The reaction O-AlEt2* + NH2 → O-AlEt(CH2CH2)* + NH3 (hydrogen abstraction by a radical; following O-H* + AlEt3 → O-AlEt2* + C2H6; the grafted Al is bonded to one O and one OH of the surface) on α-cristobalite SiO2(101) with a single-silanol density of 4.9 nm⁻² (1.63 nm² cell) was studied in transition-state theory on HSE06-D3(BJ)//r2SCAN+rVV10 (remark: not checked against measurements; depends by tenths of an eV on whether the radical is hydrogen-bonded; depends on whether the radical takes a hydrogen bond), where its log10(k/s⁻¹) from the adsorbed state at 300 °C equals 8.7 and its log10(k/s⁻¹) from the adsorbed state at 400 °C equals 9.1.
Within transition-state theory on r2SCAN+rVV10, the reaction PCl2* → PCl* + Cl* (decomposition of an adsorbed fragment; the group's Cl moves to a surface Si atom that is two bonds from its site, and its P atom bonds to a surface Si atom that is two bonds from its site) at the two atoms of one dimer (Si-PCl2 and Si-Cl) on otherwise bare Si(001)-(2×1) (2.36 nm² cell) (remark: this method missed its lab check on barriers; a bare dimer is flat rather than buckled in some state) is found to have a log10(k/s⁻¹) at 400 °C of 10.9, a log10(k/s⁻¹) at 600 °C of 11.3, a log10(k/s⁻¹) at 800 °C of 11.5 and a log10(k/s⁻¹) at 1000 °C of 11.7.
Within transition-state theory on r2SCAN+rVV10, the reaction Si2H6(g) → SiH3* + SiH3* (dissociative adsorption; SiH3 goes to the Si atom and SiH3 to the Ge atom) at two neighbouring rebonded atoms at a step's foot (bare Si and bare Ge) on 2×1-reconstructed Si(001) with rebonded SB steps, otherwise H-terminated (4.73 nm² cell) (remark: this method missed its lab check on barriers) is found to have a log10(k/s⁻¹) from the adsorbed state at 800 °C of 10.5 and a log10(k/s⁻¹) from the adsorbed state at 1000 °C of 10.8.
The reaction SiHCl3(g) → SiHCl2* + Cl* (dissociative adsorption) at the two atoms of one dimer (bare Si and bare Si) on otherwise H-covered Si0.75Ge0.25(001)-2×1, strained to the lattice of Si (−1.0%) (2.36 nm² cell) was studied in transition-state theory on rev-vdW-DF2//r2SCAN+rVV10 (remark: r2SCAN+rVV10 missed its lab check on barriers; one random arrangement of the alloy), where its log10(k/s⁻¹) from the adsorbed state at 800 °C equals 10.8 and its log10(k/s⁻¹) from the adsorbed state at 1000 °C equals 11.0.
The reaction N-H* + AlMe2(OiPr) → N-AlMe(OiPr)* + CH4 (first ligand exchange) on AlN(10-10), with one NH2 on each top Al and one H on each top N (0.93 nm² cell) was studied in transition-state theory on ωB97M-V//r2SCAN+rVV10 (remark: r2SCAN+rVV10 missed its lab check on barriers; a higher saddle may lie on the way; other bonds change too), where its log10(k/s⁻¹) from the adsorbed state at 100 °C equals -5.0, its log10(k/s⁻¹) from the adsorbed state at 200 °C equals -1.4, its log10(k/s⁻¹) from the adsorbed state at 300 °C equals 1.0 and its log10(k/s⁻¹) from the adsorbed state at 400 °C equals 2.7.
The reaction N-H* + Hf(OMe)4 → N-Hf(OMe)3* + MeOH (first ligand exchange) on β-Si3N4(0001) with 6.0 NH2 and 6.0 NH per nm² (1.50 nm² cell) was studied in transition-state theory on rev-vdW-DF2//r2SCAN+rVV10 (remark: r2SCAN+rVV10 missed its lab check on barriers; the products lie above the transition state), where its log10(k/s⁻¹) from the adsorbed state at 100 °C equals 4.0, its log10(k/s⁻¹) from the adsorbed state at 200 °C equals 5.9, its log10(k/s⁻¹) from the adsorbed state at 300 °C equals 7.1 and its log10(k/s⁻¹) from the adsorbed state at 400 °C equals 7.9.
Within transition-state theory on r2SCAN+rVV10, the etch step *IrO + *O → IrO2(g) (the Ir is an adatom, and takes O from the terrace) on Ir(111) + 1.0 O nm⁻² (terrace) (1.02 nm² cell) (remark: not checked against measurements; a higher saddle may lie on the way; the products lie above the transition state) is found to have a log10(k/s⁻¹) for barrier crossing at 25 °C of -4.5, a log10(k/s⁻¹) for barrier crossing at 250 °C of 3.0 and a log10(k/s⁻¹) for barrier crossing at 600 °C of 7.0.
The reaction Cl* + H* → HCl(g) (recombinative desorption) at the two atoms of one dimer (Ge-Cl and Sn-H) on otherwise bare Ge(001)-(2×1) (2.56 nm² cell) was studied in transition-state theory on r2SCAN+rVV10 (remark: this method missed its lab check on barriers; the products lie above the transition state), where its log10(k/s⁻¹) at 300 °C equals 0.9, its log10(k/s⁻¹) at 400 °C equals 2.7 and its log10(k/s⁻¹) at 500 °C equals 4.0.